DFT results

originally adsorbate-free amorphous InGaZnO₄ following an uptake of 7.7 HF per nm², 1.16 nm² supercell / r2SCAN+rVV10 (remark: a rebuilt layer, which a real surface needn't reach; from a provisional projection; one patch of a glass that a learned potential made) / pre-modification mean ICOHP of the back bonds to O that survive, at surface Zn that becomes bonded to 1 added F -1.95 eV / post-modification mean ICOHP of surviving back bonds to O at surface Zn bonded to 1 added F -1.66 eV
originally adsorbate-free amorphous HfO₂ following an uptake of 10.0 HBr per nm², 1.20 nm² supercell / r2SCAN+rVV10 (remark: a rebuilt layer, which a real surface needn't reach; from a provisional projection; one patch of a glass that a learned potential made) / pre-modification mean ICOHP of the back bonds to O that survive, at surface Hf that becomes bonded to 1 added Br -4.94 eV / post-modification mean ICOHP of surviving back bonds to O at surface Hf bonded to 1 added Br -4.62 eV